First-principles data

When Ta<sub>2</sub>Rh<sub>3</sub>Ni<sub>3</sub> [Pmmm] is calculated with PBEsol, the D(E) averaged from about 0.4 eV below to about 0.4 eV above E<sub>F</sub> is 0.581 states/eV per atom. We ran rMS-RPBEl on TiWCN [P3] and found that its D(E) averaged from about 0.4 eV below to about 0.4 eV above E<sub>F</sub> is 0.337 states/eV per atom. We ran rev-vdW-DF2 on a Sb-for-W substitution in Ta<sub>2</sub>WMoS<sub>8</sub> [P-6m2] (site fraction 1/4) and found that its D(E) averaged from about 0.4 eV below to about 0.4 eV above E<sub>F</sub> is 0.414 states/eV per atom. We ran r2SCAN on a Ba-for-Sr substitution in Sr<sub>2</sub>NiZn<sub>2</sub>P<sub>3</sub> [P6<sub>3</sub>/mmc] (site fraction 1/12) and found that its D(E) averaged from about 0.4 eV below to about 0.4 eV above E<sub>F</sub> is 0.314 states/eV per atom and its max. atomic spin moment m<sub>s</sub> is 0.244 μB. When In substituting for Cu in infinite-layer SrCuO2 [P4/mmm] (1 in 8) is calculated with r2SCAN (remark: doubtful: the cells may be in different spin or electronic states, so their differences needn't come from the stated change), the D(E) averaged from about 0.4 eV below to about 0.4 eV above E<sub>F</sub> is 0.156 states/eV per atom. When Hf<sub>2</sub>ZrIr<sub>9</sub> [P4/mmm] is calculated with PBEsol, the D(E) averaged from about 0.4 eV below to about 0.4 eV above E<sub>F</sub> is 0.720 states/eV per atom, the modulus of rigidity (Hill average) is 165.4 GPa, the VRH Young's modulus is 420.0 GPa, the C<sub>11</sub> is 442.9 GPa, the C<sub>12</sub> is 232.1 GPa and the C<sub>13</sub> is 236.1 GPa. We ran PBEsol on C15 ZrCo<sub>2</sub> and found that its D(E) averaged from about 0.4 eV below to about 0.4 eV above E<sub>F</sub> is 1.265 states/eV per atom. We ran HSE06 on Ca4La2As3O2 [I4/mmm] (remark: doubtful) and found that its D(E) averaged from about 0.4 eV below to about 0.4 eV above E<sub>F</sub> is 0.189 states/eV per atom.